DFT results

r2SCAN+rVV10 predicts that aniline adsorbed on fluorinated anatase TiO2(101), with 5.2 terminal F and 5.2 bridging F per nm² (coverage 0.86 per nm², intact) (remark: the gap nearly closes, so it's sensitive to the cell and method) has an E_def(surface) of 0.32 eV, an adsorbate contribution to the deformation energy of 0.10 eV, a ΔE_int of the deformed adsorbate and slab of -1.39 eV and a dispersion component of the adsorption energy from the nonlocal correlation functional of -0.32 eV. PBEsol ΔSCF on HSE06 geometries gives an N atom (bonded to 3 Si at 1.71 to 1.79 Å; 3.1 Å from the defect's centre; 3.9 Å into the amorphous Si3N4 from the interface) at an N vacancy (charge +1; 5.8 Å into the amorphous Si3N4 from the interface) in a stack of SiO2 over Si3N4 (remark: atoms' shifts narrowly missed their lab check; one small model of the interface; atoms move off their sites; not converged with the cell's size) a N 1s binding energy shift relative to the average inside the defect-free amorphous Si3N4 of -0.10 eV and an initial-state contribution to the N 1s core-level shift relative to the mean line position inside defect-free amorphous Si3N4 of -0.03 eV. HSE06 predicts that H replacing As in zinc-blende GaAs in F-43m (remark: spin-orbit coupling matters here, and is left out) has a (0/2+) charge transition level above the VBM of 0.57 eV and a (0/2+) charge transition level below the CBM of 0.78 eV. LC-ωPBE-D3(BJ)/SMD//B3LYP-D4 gives aqueous-phase Al–O bond scission in the Al2O3 cluster model Al(OH)2(H2O)-OAl(OH)2(H2O) by CH3COOH (3 further explicit waters, etchant at 1 mol/L, a path on which the metal first binds the new group) (remark: this method missed its lab check; the metal has fewer neighbors than in many solids, so may react far more easily than its film; the metal may hold too few waters; ωB97M-V's barriers on metals are below measured ones; forms with a further bridge, which can be much lower, were left out) an overall free-energy barrier ΔG‡ (25 °C, largest climb from the reactants or any earlier minimum) of 55.4 kJ mol⁻¹ and a log10 of the pseudo-first-order Eyring rate constant per bond in s⁻¹ at 25 °C and 1 mol/L etchant of 3.1. one-shot HSE06 on r2SCAN+rVV10 orbitals and geometries gives a free-standing θ-Al2O3(010) slab (C2/m) with 5 cation layers (indexed on a 11.8 × 2.9 × 5.6 Å cell, bare) (remark: not checked against measurements) an energy of the crystal that it was cut from relative to the bulk α (corundum, R-3c) phase of 45.1 meV per cation. r2SCAN+rVV10 gives atomic F adsorbed on bare amorphous HfO2 (coverage 0.84 per nm²) (remark: not checked against measurements; one small patch, and a learned potential made the glass) an E_ads (negative for stable adsorption) of -3.41 eV and an adsorption energy referenced to half a gas-phase F2 molecule of -2.55 eV. r2SCAN+rVV10 gives m-ZrO2 (space group P21/c) with substitutional Gd at 12.5% of cation sites and F at 6.25% of anion sites (stress-free, one quasi-random Zr28Gd4O60F4 cell) (remark: not checked against measurements) a B_H of 162 GPa and an arithmetic mean of the Voigt and Reuss shear moduli of 81 GPa. HISS gives a-In-Ga-O (In:Ga = 1:1) containing an O_i defect (at a site where it rests at charge 0 as a peroxide ion, with O bonded to Ga at 1.96 Å, Ga at 2.01 Å, and O bonded to Ga at 1.89 Å) (remark: a learned potential made the glass; not checked against measurements, and a related check on crystals missed; a single hole may be bound too weakly; one site in one model) a (1−/0) charge transition level below the CBM of 1.00 eV, a (2−/1−) charge transition level below the CBM of 1.63 eV, a (1−/0) charge transition level above the VBM of 2.54 eV and a (2−/1−) charge transition level above the VBM of 1.91 eV. r2SCAN with HSE06 band edges gives As replacing S in cubic CdS in F-43m (remark: a charge may not be stable; may be too deep; this method missed its lab check) a (2+/3+) charge transition level above the VBM of 0.30 eV and a (2+/3+) charge transition level below the CBM of 1.81 eV. PBEsol predicts that Ca-substituted perovskite SrTiO3 (4 Ca on Sr sites per 8 formula units) (one quasi-random cell, (001) film at -2% biaxial strain, space group P42mc, pseudocubic axes a ≤ b, single domain at 0 K and fixed strain) (remark: the same calculation in r2SCAN+rVV10 missed its lab check; the perovskite cell's tilts and polarity may come from its cation order; for one orientation of the dopants; the cell is polar, so this may be a frozen ferroelectric's response; r2SCAN+rVV10 missed a lab check of how strain shifts anatase's soft mode; omits the quantum motion that keeps real SrTiO3 non-polar) has an induced out-of-plane polarisation at a field of 1 MV/cm, in the softer sense of 2.96 μC/cm2 and an energy-storage density W at 1 MV/cm normal to the film in the softer sense of 1.49 J/cm³. harmonic transition-state theory on r2SCAN+rVV10//rev-vdW-DF2 predicts that SiIOC(CH3)(CHC(CH3)(O))* → SiOC(CH3)(CHC(CH3)(O))* + I* on the Ru/Si-terminated (110) surface of CsCl-type RuSi (remark: the same calculation in rev-vdW-DF2 missed its lab check on barriers) has a 200 °C forward rate constant, log10(k/s⁻¹) of 5.8, a 300 °C forward rate constant, log10(k/s⁻¹) of 6.8, a 400 °C forward rate constant, log10(k/s⁻¹) of 7.5 and a log10 of the backward rate constant in site⁻¹ s⁻¹ at 300 °C and unit coverages of 6.0. HSE06 gives K replacing Al in InAl7N8 in Cm (an ordered alloy, on the 2a site with 4 N neighbours at a mean 1.91 Å) (remark: a lower state may be missing) a ZPL of the conduction-band-to-defect transition (initial charge state -1) of 2.61 eV, an E_rel (e⁻ capture at q = -1) of 0.79 eV, an average phonon energy ⟨ħω⟩ for electron trapping at a defect of charge -1 of 68 meV, a lower bound on the Huang–Rhys factor S for electron capture in charge state -1 of 11.6, a classical ΔE_b for nonradiative electron capture at charge -1 of 1.05 eV and a photoluminescence peak energy for radiative recombination of a conduction-band electron with the defect in charge state -1 of 1.82 eV.